Simulation summary

crystal & space group & theory & remark & result \\
\hline
BaMg$_{2}$Sb$_{2}$ & I4/mmm & GGA-PBEsol & - & C33 59.33 GPa; C44 11.36 GPa; Poisson's ratio (Voigt–Reuss–Hill average) 0.291; longitudinal sound velocity v$_{l}$ (polycrystalline) 3.581 km s⁻¹; transverse sound velocity v$_{t}$ of the polycrystalline aggregate 1.945 km s⁻¹; θ$_{D}$ from elastic constants 208.3 K \\
BaMgCu$_{2}$P$_{2}$ & P$\bar{3}$m1 & PET-MAD-S 1.6 (machine-learned potential) & without LO-TO splitting & highest Γ-point phonon frequency 269 cm-1 \\
Cs$_{2}$RbCdF$_{6}$ & C2/m & SevenNet-0 (machine-learned potential) & - & ΔH$_{f}$ -2.34 eV/atom \\
MgSnP$_{2}$ & I$\bar{4}$2d & r2SCAN meta-GGA & without LO-TO splitting & highest Γ-point phonon frequency 366 cm-1 \\